{"compound": "BaGe2O2N2", "space_group": "Pbcn", "method": "DFT (r2SCAN)", "electron m* (∥ c) [mₑ]": 0.46, "me*[010] [mₑ]": 0.46, "me* along a [mₑ]": 6.1}